DFT results

When rhombohedral Na2HF (space group R-3m) is calculated with r2SCAN meta-GGA, the mean Bader effective charge QB of Na is 0.86 e, the mean Bader effective charge QB of H is -0.81 e and the mean Bader effective charge QB of F is -0.91 e.

We ran r2SCAN meta-GGA on CuAg2Zn8 (space group C2/m) and found that its mean Bader effective charge QB of Cu is -0.20 e, its mean Bader effective charge QB of Ag is -0.31 e and its mean Bader effective charge QB of Zn is 0.10 e.

We ran r2SCAN meta-GGA on orthorhombic V3SiC (space group Cmcm) and found that its mean Bader effective charge QB of V is 1.04 e, its mean Bader effective charge QB of Si is -1.32 e and its mean Bader effective charge QB of C is -1.81 e.

When cubic Li4CeCu3F12 (space group Im-3) is calculated with r²SCAN+U, the mean Bader effective charge QB of Li is 0.91 e, the mean Bader effective charge QB of Ce is 2.36 e, the mean Bader effective charge QB of Cu is 1.21 e and the mean Bader effective charge QB of F is -0.80 e.

When tetragonal LaRhZnGe2 (space group I-4m2) is calculated with r2SCAN meta-GGA, the mean Bader effective charge QB of La is 1.52 e, the mean Bader effective charge QB of Rh is -0.75 e, the mean Bader effective charge QB of Zn is 0.24 e and the mean Bader effective charge QB of Ge is -0.50 e.

We ran r2SCAN meta-GGA on orthorhombic Mg6PtCu5 (space group Cmmm) and found that its mean Bader effective charge QB of Mg is 1.57 e, its mean Bader effective charge QB of Pt is -2.52 e and its mean Bader effective charge QB of Cu is -1.38 e.

When trigonal Pd2CuZn3 (space group P-3m1) is calculated with r2SCAN meta-GGA, the mean Bader effective charge QB of Pd is -0.57 e, the mean Bader effective charge QB of Cu is -0.04 e and the mean Bader effective charge QB of Zn is 0.39 e.

When orthorhombic PtO2 (space group Cmce) is calculated with r²SCAN+rVV10, the mean Bader effective charge QB of Pt is 1.60 e and the mean Bader effective charge QB of O is -0.80 e.

When C6H12MnN8O4 (space group P-1) is calculated with r²SCAN+rVV10, the mean Bader effective charge QB of Mn is 1.62 e, the mean Bader effective charge QB of C is 0.32 e, the mean Bader effective charge QB of O is -0.97 e, the mean Bader effective charge QB of N is -0.37 e and the mean Bader effective charge QB of H is 0.27 e.

When orthorhombic Sc5TiZn6 (space group Cmmm) is calculated with r2SCAN meta-GGA, the mean Bader effective charge QB of Sc is 1.44 e, the mean Bader effective charge QB of Ti is 0.98 e and the mean Bader effective charge QB of Zn is -1.36 e.

We ran r²SCAN+rVV10 on monoclinic BrF4·2HF (space group Pc) and found that its mean Bader effective charge QB of H is 0.76 e, its mean Bader effective charge QB of Br is 2.00 e and its mean Bader effective charge QB of F is -0.59 e.

We ran r2SCAN meta-GGA on Cs2KGa3F12 (space group R-3m) and found that its mean Bader effective charge QB of Cs is 0.95 e, its mean Bader effective charge QB of K is 0.90 e, its mean Bader effective charge QB of Ga is 2.21 e and its mean Bader effective charge QB of F is -0.78 e.

When monoclinic Sr2ZnAsP (space group P21/m) is calculated with r²SCAN+rVV10, the mean Bader effective charge QB of Sr is 1.43 e, the mean Bader effective charge QB of Zn is 0.28 e, the mean Bader effective charge QB of As is -1.47 e and the mean Bader effective charge QB of P is -1.67 e.

We ran r²SCAN+rVV10 on triclinic C20H18F8I2N4O2 (space group P-1) and found that its mean Bader effective charge QB of C is 0.54 e, its mean Bader effective charge QB of H is 0.11 e, its mean Bader effective charge QB of O is -1.26 e, its mean Bader effective charge QB of N is -1.32 e, its mean Bader effective charge QB of I is 0.21 e and its mean Bader effective charge QB of F is -0.67 e.

When monoclinic TlYGeS4 (space group P21/m) is calculated with r²SCAN+rVV10, the mean Bader effective charge QB of Tl is 0.71 e, the mean Bader effective charge QB of Y is 2.05 e, the mean Bader effective charge QB of Ge is 1.39 e and the mean Bader effective charge QB of S is -1.04 e.

When Cs2Ce2NpS6 (space group C2/m) is calculated with r²SCAN+rVV10, the mean Bader effective charge QB of Cs is 0.82 e, the mean Bader effective charge QB of Ce is 1.89 e, the mean Bader effective charge QB of Np is 2.05 e and the mean Bader effective charge QB of S is -1.24 e.

We ran r2SCAN meta-GGA on Ca2RhAl3 (space group R-3m) and found that its mean Bader effective charge QB of Ca is 1.29 e, its mean Bader effective charge QB of Rh is -2.18 e and its mean Bader effective charge QB of Al is -0.14 e.

When triclinic C12H12Cl4N2O2U (space group P-1) is calculated with r²SCAN+rVV10, the mean Bader effective charge QB of N is -1.35 e, the mean Bader effective charge QB of H is 0.19 e, the mean Bader effective charge QB of U is 2.88 e, the mean Bader effective charge QB of C is 0.17 e, the mean Bader effective charge QB of O is -0.93 e and the mean Bader effective charge QB of Cl is -0.68 e.

When monoclinic Tl2PmYSe4 (space group P2/m) is calculated with r²SCAN+rVV10, the mean Bader effective charge QB of Tl is 0.57 e, the mean Bader effective charge QB of Pm is 1.85 e, the mean Bader effective charge QB of Y is 1.96 e and the mean Bader effective charge QB of Se is -1.24 e.

When Y8NTe3S3 (space group R-3m) is calculated with r²SCAN+rVV10, the mean Bader effective charge QB of Y is 1.58 e, the mean Bader effective charge QB of N is -2.16 e, the mean Bader effective charge QB of Te is -1.56 e and the mean Bader effective charge QB of S is -1.92 e.

When hexagonal Ca2InBi2 (space group P63/mmc) is calculated with r²SCAN+rVV10, the mean Bader effective charge QB of Ca is 1.39 e, the mean Bader effective charge QB of In is -0.10 e and the mean Bader effective charge QB of Bi is -1.34 e.

When monoclinic Rb2MgU2S6 (space group C2/m) is calculated with r²SCAN+rVV10, the mean Bader effective charge QB of Rb is 0.82 e, the mean Bader effective charge QB of Mg is 1.71 e, the mean Bader effective charge QB of U is 2.10 e and the mean Bader effective charge QB of S is -1.26 e.

When orthorhombic SrH2 is calculated with r2SCAN meta-GGA, the mean Bader effective charge QB of Sr is 1.49 e and the mean Bader effective charge QB of H is -0.74 e.

We ran r²SCAN+rVV10 on monoclinic NiCoTe4 (space group P2/m) and found that its mean Bader effective charge QB of Ni is 0.05 e, its mean Bader effective charge QB of Co is 0.11 e and its mean Bader effective charge QB of Te is -0.04 e.